{"compound": "amorphous In-Ga-Zn-O (In:Ga:Zn = 1:2:1)", "system": "O vacancy holding one H (charge 0; as H on metal; the missing O was bonded to 2 Ga and 1 Zn; nearest metals Ga at 1.7 Å, Ga at 1.9 Å, Zn at 2.6 Å, Ga at 3.0 Å and Ga at 3.2 Å)", "method": "r2SCAN meta-GGA", "remark": "not checked against measurements; a learned potential made the glass; it may ionize in a larger cell; this form is never the stable one in HSE06", "standard deviation σ of the entire In, Ga and H hyperfine pattern in ESR [mT]": 142.5, "square root of the second central moment of the full EPR spectrum due to In, Ga and H hyperfine interactions without the nucleus contributing most [mT]": 33.3, "spin delocalization (participation ratio, fraction of the ~170-atom cell)": 0.034}
{"compound": "amorphous ternary oxide containing gallium and zinc in a mole ratio of 5 to 1", "system": "O vacancy holding two H (charge +1; as two H on metals; the missing O was bonded to 2 Ga and 1 Zn; nearest metals Ga at 1.8 Å, Ga at 2.2 Å, Zn at 2.3 Å, Ga at 2.9 Å and Ga at 3.2 Å)", "method": "LAK on r2SCAN geometries", "remark": "not checked against measurements; a learned potential made the glass; the structure isn't a minimum in HSE06; this form is never the stable one in HSE06", "standard deviation σ of the entire In, Ga and H hyperfine pattern in ESR [mT]": 19.9, "square root of the second central moment of the full EPR spectrum due to In, Ga and H hyperfine interactions without the nucleus contributing most [mT]": 10.2, "spin delocalization (participation ratio, fraction of the ~170-atom cell)": 0.031}
{"compound": "amorphous In-Ga oxide (In:Ga = 1:5)", "system": "O vacancy holding one H (charge 0; as H on metal; the missing O was bonded to 4 Ga; nearest metals Ga at 1.9 Å, Ga at 2.1 Å, Ga at 2.5 Å, Ga at 2.5 Å and Ga at 2.6 Å)", "method": "LAK on r2SCAN geometries", "remark": "not checked against measurements; a learned potential made the glass; it may ionize in a larger cell; this form is never the stable one in HSE06", "standard deviation σ of the entire In, Ga and H hyperfine pattern in ESR [mT]": 104.7, "square root of the second central moment of the full EPR spectrum due to In, Ga and H hyperfine interactions without the nucleus contributing most [mT]": 19.2, "spin delocalization (participation ratio, fraction of the ~180-atom cell)": 0.028}
{"compound": "amorphous InGaZnO4 of low density (4.75 g/cm³)", "system": "O vacancy with one H 3.6 Å away (charge 0; as H on metal; the missing O was bonded to 1 In, 2 Ga and 1 Zn; the metals nearest to the vacant site are Ga at 1.8 Å, Zn at 2.7 Å, Ga at 3.0 Å, Ga at 3.4 Å and Ga at 3.7 Å)", "method": "r2SCAN meta-GGA", "remark": "not checked against measurements; a learned potential made the glass; this form is never the stable one in HSE06", "standard deviation σ of the entire In, Ga and H hyperfine pattern in ESR [mT]": 171.4, "square root of the second central moment of the full EPR spectrum due to In, Ga and H hyperfine interactions without the nucleus contributing most [mT]": 4.0, "spin delocalization (participation ratio, fraction of the ~170-atom cell)": 0.016}
{"compound": "amorphous In-Ga-Zn oxide (In:Ga:Zn = 1:3:2)", "system": "O vacancy (charge +1; the missing O was bonded to 3 Ga; nearest metals Ga at 2.1 Å, Ga at 2.5 Å, Ga at 2.6 Å, Zn at 2.7 Å and Ga at 3.5 Å)", "method": "r2SCAN meta-GGA", "remark": "not checked against measurements; a learned potential made the glass; this form is never the stable one in HSE06", "standard deviation σ of the entire In, Ga and H hyperfine pattern in ESR [mT]": 80.7, "square root of the second central moment of the full EPR spectrum due to In, Ga and H hyperfine interactions without the nucleus contributing most [mT]": 20.3, "spin delocalization (participation ratio, fraction of the ~170-atom cell)": 0.044}
{"compound": "amorphous In-Ga-Zn-O (In:Ga:Zn = 1:4:1)", "system": "O vacancy holding one H (charge 0; as H on metal; the missing O was bonded to 1 In, 1 Ga and 1 Zn; nearest metals Zn at 2.3 Å, Ga at 2.4 Å, In at 2.6 Å, Ga at 2.9 Å and Zn at 3.1 Å)", "method": "HSE06 on r2SCAN geometries", "remark": "not checked against measurements; a learned potential made the glass; this form is never the stable one in HSE06", "standard deviation σ of the entire In, Ga and H hyperfine pattern in ESR [mT]": 96.4, "square root of the second central moment of the full EPR spectrum due to In, Ga and H hyperfine interactions without the nucleus contributing most [mT]": 6.4, "spin delocalization (participation ratio, fraction of the ~170-atom cell)": 0.035}